r2SCAN predicts that the (010) surface of monoclinic Ga6P2As3Sb [Cm] (film thickness 6.0 Å) has an ionization energy of 5.45 eV. r²SCAN+D3(BJ)-ATM gives the (010) surface of orthorhombic Cd2HgTe3 [Imm2] (film thickness 6.9 Å) an ionization energy of 5.20 eV. r2SCAN gives the (10-10) surface of trigonal SiSn [P-3m1] (11.0 Å slab, dangling bonds saturated with H) an ionization energy of 4.60 eV. LDA gives the (100) surface of monoclinic LiBaGaP2 [C2/m] (film thickness 10.8 Å) an ionization energy of 3.51 eV. TASK gives the (110) surface of LiAlTe2 [I-42d] (11.2 Å film) an ionization energy of 6.05 eV. LDA predicts that the (100) surface of tetragonal Pb3Sn2S4Se [I4mm] (film thickness 8.3 Å) has an ionization energy of 4.58 eV. vdW-DF3-opt1 gives the (100) surface of tetragonal K2HgGeSe4 [I-42m] (film thickness 15.9 Å) an ionization energy of 5.61 eV. PBEsol gives the (100) surface of tetragonal Zn2GaPN4 [I-4] (film thickness 4.5 Å) an ionization energy of 5.50 eV.